| crystal | system | functional | remark | E<sub>B</sub>(Zn 2p) − ⟨E<sub>B</sub>(Zn 2p, defect-free film)⟩ [eV] |
|---|---|---|---|---|
| amorphous InGaZnO<sub>4</sub> (a-InGaZnO<sub>4</sub>) | Zn atom (neighbours O at 1.89 and 1.99 Å; H at 1.57 Å; nearest metal Zn at 2.94 Å; 1.57 Å from the defect) at an O vacancy holding one H (charge +1; as H on metal; the missing O was bonded to 1 Ga and 2 Zn; nearest metals Zn at 1.8 Å, Zn at 2.6 Å, Ga at 3.5 Å, Zn at 3.6 Å and Zn at 3.6 Å) | LAK ΔSCF on r2SCAN geometries | not checked against measurements; a learned potential made the glass; includes a lasting rearrangement of the glass; without the cell's charged background, about 0.2 eV higher per unit of positive charge | 1.07 |
| a-InZnO (In:Zn = 1:3) | Zn atom (neighbours O at 1.94, 1.96, 1.98 and 2.02 Å; nearest metal Zn at 2.92 Å), defect-free, quenched sample 2 | LAK ΔSCF on r2SCAN geometries | not checked against measurements; a learned potential made the glass | 0.13 |